First-principles data

Na2MgB4N4H20 (space group I4_1/a)
functional: DFT (r2SCAN)
dE_g/dP: 128 meV/GPa
computed dE_g/d ln V: -2.18 eV
computed derivative of the smallest direct gap with respect to ln V: -1.79 eV
bulk modulus of elasticity: 17.0 GPa

Zr2PdCu3In2 (space group P-4m2)
functional: DFT (r2SCAN)
maximum ρλ over the transport axes: 21.5 ×10⁻¹⁶ Ω m²

HfTiCSe (space group P-3m1)
functional: DFT (r2SCAN)
heat of formation: -1.25 eV atom⁻¹

Ta3C (space group R-3m)
functional: DFT (r2SCAN)
B_0: 243 GPa

Na2LaYF8 (space group I-4m2)
functional: DFT (r2SCAN)
average QTAIM charge of Na: 0.91 e
average QTAIM charge of La: 2.36 e
average QTAIM charge of Y: 2.41 e
average QTAIM charge of F: -0.83 e

NiAlAm3S7 (space group P6_3)
functional: DFT (r2SCAN)
local magnetic moment on Am: 5.90 μB

FrPaCl6 (space group R-3m)
functional: hybrid DFT (HSE06)
computed band gap E_g: 4.18 eV

magnesium metastannate (MgSnO3) (space group Pnma)
functional: r²SCAN shifted to the HSE06 gap
n_a(589 nm): 1.92
refractive index for 589 nm light polarised parallel to the b-axis: 1.92
n_c(589 nm): 1.91

CsPbTbCl6 (space group P312)
functional: r²SCAN+rVV10
d_NN(Tb–Cl): 2.66 Å
d_NN(Pb–Cl): 2.88 Å
d_NN(Cs–Cl): 3.43 Å

FrLiMgTe2 (space group I-4m2)
functional: r²SCAN shifted to the HSE06 gap with spin–orbit coupling
energy at which direct absorption first reaches 1 per micrometre: 2.96 eV
computed absorption edge offset above E_g: 0.07 eV
energy at which direct absorption first reaches 10 per micrometre: 3.96 eV
direct optical absorption coefficient α at λ = 589 nm: 0.00 per μm
theoretical maximum power conversion efficiency of a 0.5 μm thick solar cell from direct absorption: 4.9 %

PbYPuO6 (space group P-31c)
functional: r²SCAN+U
computed direct band gap: 1.62 eV
computed electronic band gap E_g with SOC included: 1.35 eV

Pu2Br8F (space group C2/m)
functional: r²SCAN+rVV10
modulus of the Pu atomic spin moment with SO coupling: 3.45 μB
net spin magnetic moment including spin–orbit interaction: 6.75 μB per formula unit

Rb2NaNpO4 (space group P2/m)
functional: r²SCAN+U
d_NN(Np–O): 1.98 Å
d_NN(Na–O): 2.43 Å
d_NN(Rb–O): 2.77 Å

Cs3Li2GaMo4O16 (space group I-42d)
functional: DFT (r2SCAN)
formation energy relative to the convex hull: 2 meV atom⁻¹
cohesive energy per atom: 5.18 eV atom⁻¹
ρ_calc: 4.11 g/cm3

ScZr2Pt9 (space group P4/mmm)
functional: DFT (r2SCAN)
average Bader volume per Sc atom: 9.2 Å³
average Bader volume per Zr atom: 11.4 Å³
average Bader volume per Pt atom: 17.9 Å³

CuAu6Sn (space group P4/mmm)
functional: DFT (r2SCAN)
closest Au–Au contact distance: 2.81 Å
d_NN(Cu–Au): 2.81 Å
d_NN(Au–Sn): 2.95 Å